[PBEsol] Sr2CaPt4Ga3 (space group P-4m2, #115), neutral point defect v_Sr, 30-site supercell: mean density of states in a window of roughly ±0.4 eV centred on EF = 0.447 states/eV per atom
[PBEsol] TaNbC (space group P3m1, #156): mean density of states in a window of roughly ±0.4 eV centred on EF = 0.374 states/eV per atom
[v2-sregTM] 2H-NbSe2 (space group P63/mmc), Cr substituting for Nb, 1 in 8: mean density of states in a window of roughly ±0.4 eV centred on EF = 0.572 states/eV per atom, spin polarization around the Fermi energy = -11.86 %, total magnetization of the cell = 2.691 μB, highest spin magnetic moment among all atomic sites = 2.429 μB
[HISS] Hf2NbCN2 (space group I4mm, #107), point defect Ti_Hf (next to 4 C and 2 N), 1/10 substitution: mean density of states in a window of roughly ±0.4 eV centred on EF = 0.251 states/eV per atom
[GFN1-xTB (tight binding)] Nb2W2S5Se3 (space group Pm): mean density of states in a window of roughly ±0.4 eV centred on EF = 0.760 states/eV per atom
[EV93] Y2Zn6Ge3 (space group P31m, #157), neutral point defect Ge_i, 33-site supercell: mean density of states in a window of roughly ±0.4 eV centred on EF = 0.224 states/eV per atom
[PBEsol] VCr3Fe5 (space group Imm2, #44): mean density of states in a window of roughly ±0.4 eV centred on EF = 1.134 states/eV per atom, spin polarization around the Fermi energy = 26.98 %, highest spin magnetic moment among all atomic sites = 2.048 μB, E_mix (ref. VCr8 and VFe8, both I4/mmm) = 101.1 meV atom⁻¹
[r2SCAN] W4Mo3 (space group C2/m, #12), neutral point defect v_W (site 2 of 2), 28-site supercell: mean density of states in a window of roughly ±0.4 eV centred on EF = 0.530 states/eV per atom
[SG4] CaLaPd4Ge2 (space group P-6m2, #187): mean density of states in a window of roughly ±0.4 eV centred on EF = 0.575 states/eV per atom
[r2SCAN+SOC] Mg15Y (space group P-6m2, #187): mean density of states in a window of roughly ±0.4 eV centred on EF = 0.443 states/eV per atom
[r2SCAN] Ba4Ni (space group Fdd2, #43), neutral point defect v_Ni, 30-site supercell: mean density of states in a window of roughly ±0.4 eV centred on EF = 1.035 states/eV per atom
[PBEsol] Cu7Al (space group Fm-3m, #225): mean density of states in a window of roughly ±0.4 eV centred on EF = 0.292 states/eV per atom
[rSCAN] Ca5Ge3 (space group I4/mcm, #140), point defect Pb_Ge (8-fold site), 1/12 substitution: mean density of states in a window of roughly ±0.4 eV centred on EF = 0.471 states/eV per atom
[HSE06] Ta2Mn3Ge (space group P6_3/mmc, #194), neutral point defect v_Ta, 36-site supercell: mean density of states in a window of roughly ±0.4 eV centred on EF = 0.533 states/eV per atom, spin polarization around the Fermi energy = -8.53 %, total magnetization of the cell = 41.78 μB, highest spin magnetic moment among all atomic sites = 3.344 μB
[PBEsol] Zr4NbNi5Sn5 (space group R3m, #160): mean density of states in a window of roughly ±0.4 eV centred on EF = 0.313 states/eV per atom
[r2SCAN] Co2Ni3Cu (space group P-3m1), neutral Cu vacancy, 36-atom cell: mean density of states in a window of roughly ±0.4 eV centred on EF = 0.955 states/eV per atom, spin polarization around the Fermi energy = -70.35 %, total magnetization of the cell = 34.2 μB, highest spin magnetic moment among all atomic sites = 2.015 μB
[PBEsol] Fe5Ga3 (space group Cmmm, #65), point defect Ru_Fe (site 1 of 3), x_Ru = 5% (remark: doubtful: it relaxed to a cell whose proportions differ from the given one's by over 8%): mean density of states in a window of roughly ±0.4 eV centred on EF = 0.850 states/eV per atom, spin polarization around the Fermi energy = -56.68 %, total magnetization of the cell = 38.16 μB, highest spin magnetic moment among all atomic sites = 2.129 μB
[HSE06] Ta5B2P (space group Fmmm, #69): mean density of states in a window of roughly ±0.4 eV centred on EF = 0.165 states/eV per atom
[rMS-RPBEl] Mg3Ir3ZnGa2 (space group P-62m, #189): mean density of states in a window of roughly ±0.4 eV centred on EF = 0.293 states/eV per atom
[HSE06] La2CrGa6 (space group Fm-3m, #225), neutral point defect v_La, 36-site supercell (remark: not the ground state): mean density of states in a window of roughly ±0.4 eV centred on EF = 0.377 states/eV per atom, spin polarization around the Fermi energy = -9.08 %
[HSE06] ZrNiGe2 (space group P4/nmm, #129), point defect Ti_Zr, 1/8 substitution: mean density of states in a window of roughly ±0.4 eV centred on EF = 0.461 states/eV per atom
[HISS] Mg2Pd9Au (space group P4/mmm, #123): mean density of states in a window of roughly ±0.4 eV centred on EF = 0.589 states/eV per atom
[PBEsol] CaCu2O3 (space group Pmmn, #59), point defect Ge_O (3-fold site), 1/24 substitution: mean density of states in a window of roughly ±0.4 eV centred on EF = 0.291 states/eV per atom
[TM] Hf2IrAl8 (space group P4/mmm, #123): mean density of states in a window of roughly ±0.4 eV centred on EF = 0.369 states/eV per atom
[r2SCAN] LaCoNi (space group P-6m2), neutral H interstitial, 24-atom cell: mean density of states in a window of roughly ±0.4 eV centred on EF = 1.002 states/eV per atom
[HSE06] tetragonal pentamolybdenum trisilicide: mean density of states in a window of roughly ±0.4 eV centred on EF = 0.466 states/eV per atom
[BEEF-vdW] Pd5AuAs (space group P4/mmm, #123), point defect Zn_Pd (11-fold site), 1/20 substitution: mean density of states in a window of roughly ±0.4 eV centred on EF = 0.480 states/eV per atom
[LDA] L12 VPt3, point defect As_V, x_As = 25%: mean density of states in a window of roughly ±0.4 eV centred on EF = 1.086 states/eV per atom, spin polarization around the Fermi energy = 30.68 %, total magnetization of the cell = 2.868 μB, highest spin magnetic moment among all atomic sites = 0.859 μB
[MVS] BaLaTi2O6 (space group P4/mmm, #123): mean density of states in a window of roughly ±0.4 eV centred on EF = 0.271 states/eV per atom
[r2SCAN] Cu2SiTe4 (space group I-42m), neutral Cu vacancy, 35-atom cell: mean density of states in a window of roughly ±0.4 eV centred on EF = 0.649 states/eV per atom
[PBEsol] In4GaAlSb6 (space group C2, #5), point defect Tl_In (site 1 of 4), 1/12 substitution: mean density of states in a window of roughly ±0.4 eV centred on EF = 0.399 states/eV per atom
[BLYP] Ca3Pt7Al2 (space group C2/m, #12): mean density of states in a window of roughly ±0.4 eV centred on EF = 0.420 states/eV per atom